Computed values

When P42/nmc-phase ZrO2 whose cation sites are 3.12% Be and whose O sites are 1.56% vacant, the vacancies compensating the dopant (-2% biaxial strain relative to the polar phase's (111) plane, lowest-energy orientation for this phase, one Zr31BeO63 SQS cell) is calculated with r²SCAN+rVV10, the Born effective charge Z* of Be (average) is 2.05 e, the Born effective charge Z* of Zr (average) is 5.38 e and the Born effective charge Z* of O (average) is -2.68 e.